Computed values

## LiMnCl3 (lithium manganese chloride) (R-3)
r2SCAN+U+rVV10 results
bulk modulus B_0: 37 GPa